DFT results

Q: What does rev-vdW-DF2 give for an ordered monolayer of the phosphonic acid C12H24F3O3P (R-PO(OH)2 → RPO3H* + ½ H2, R = 12,12,12-trifluorododecyl) on bare TiN(100) surface (remark: this kind of calculation missed its lab check)?
A: The packing density with the lowest energy per molecule among 3.2, 3.74 and 4.48 is 4.48 molecules/nm².

Q: What does r²SCAN+rVV10 on rev-vdW-DF2 geometries give for an ordered monolayer of the carboxylic acid C7HF5O2 (R-COOH → RCOO* + ½ H2, R = pentafluorophenyl) on clean cobalt (0001) surface (remark: this kind of calculation missed its lab check)?
A: The packing density with the lowest energy per molecule among 2.72, 3.17 and 3.81 is 3.81 molecules/nm².

Q: What does BEEF-vdW on rev-vdW-DF2 geometries give for an ordered monolayer of the aminosilane C16H34F3NSi (O-H* + R-SiMe2(NMe2) → O-SiMe2R* + HNMe2, R = 12,12,12-trifluorododecyl) on hydroxyl-covered (0001) plane of α-phase Al2O3 with 15.3 × 10¹⁴ bridging OH groups per cm² (remark: this kind of calculation missed its lab check)?
A: The packing density with the lowest energy per molecule among 2.04, 2.56 and 3.41 is 2.04 molecules/nm².

Task: estimate the BEEF-vdW on rev-vdW-DF2 geometries result for an ordered monolayer of the amine C10H6F17N (R-NH2 → RNH2*, R = 1H,1H,2H,2H-perfluorodecyl) on bare tetragonal SrTiO3(001), TiO2-ended (remark: this kind of calculation missed its lab check).
Answer: packing density with the lowest energy per molecule among 1.65, 2.2 and 3.3 2.20 molecules/nm²

Task: estimate the optB88-vdW on rev-vdW-DF2 geometries result for an ordered monolayer of the carboxylic acid C7HF5O2 (R-COOH → RCOO* + ½ H2, R = pentafluorophenyl) on clean tantalum (110) surface (remark: this kind of calculation missed its lab check; at one density or more, a carboxylate has bent over, and binds through its carbon too).
Answer: packing density with the lowest energy per molecule among 3.26, 3.72 and 4.35 3.26 molecules/nm²

Task: estimate the rev-vdW-DF2 result for an ordered monolayer of the thiol C12H26S (R-SH → RS* + ½ H2, R = dodecyl) on clean ruthenium (10-10) surface (remark: this kind of calculation missed its lab check).
Answer: optimal packing density in terms of energy per molecule, comparing 3.49 and 4.36 4.36 molecules/nm²

Task: estimate the optB88-vdW on rev-vdW-DF2 geometries result for an ordered monolayer of the sulfonic acid C18H38O3S (R-SO3H → RSO3* + H*, R = octadecyl, H* on a surface anion) on bare m-ZrO2(001) surface (remark: this kind of calculation missed its lab check; at one density or more, includes a rearrangement of the surface).
Answer: optimal packing density in terms of energy per molecule, comparing 2.48 and 3.73 3.73 molecules/nm²

Task: estimate the BEEF-vdW on rev-vdW-DF2 geometries result for an ordered monolayer of the carboxylic acid C19H38O2 (R-COOH → RCOO* + H*, R = octadecyl, H* on a surface anion) on bare hex-La2O3(0001) (remark: this kind of calculation missed its lab check; at one density or more, includes a rearrangement of the surface).
Answer: packing density with the lowest energy per molecule among 2.99, 3.74 and 4.99 2.99 molecules/nm²

Task: estimate the r²SCAN+rVV10 on rev-vdW-DF2 geometries result for an ordered monolayer of the phosphonic acid C8H19O3P (R-PO(OH)2 → RPO3* + H2, R = octyl) on bare NiAl(110) surface (remark: this kind of calculation missed its lab check; at one density or more, the molecules pull a cation off the surface, and may etch it).
Answer: optimal packing density in terms of energy per molecule, comparing 3.46 and 4.33 3.46 molecules/nm²

Q: What does BEEF-vdW on rev-vdW-DF2 geometries give for an ordered monolayer of the carboxylic acid C19H38O2 (R-COOH → RCOO* + H*, R = octadecyl, H* on a surface anion) on pristine (110) surface of rutile TiO2 (remark: this kind of calculation missed its lab check; sensitive to the slab's thickness; at one density or more, not every molecule is bonded to the surface; at one density or more, protons moved, so the layer isn't quite the equation's product)?
A: The packing density with the lowest energy per molecule among 2.61, 3.49 and 5.23 is 2.61 molecules/nm².

Task: estimate the rev-vdW-DF2 result for an ordered monolayer of the thiol C11H24S (R-SH → RS* + ½ H2, R = undecyl) on bare Ir(111) (remark: this kind of calculation missed its lab check).
Answer: packing density with the lowest energy per molecule among 3.93, 4.49 and 5.24 3.93 molecules/nm²

Q: What does rev-vdW-DF2 give for an ordered monolayer of the thiol C6HF5S (R-SH → RS* + ½ H2, R = pentafluorophenyl) on bare Mo(110) (remark: this kind of calculation missed its lab check; at one density or more, a packing with broken molecules is lower, so the layer may not last)?
A: The packing density with the lowest energy per molecule among 2.86, 3.58 and 4.09 is 3.58 molecules/nm².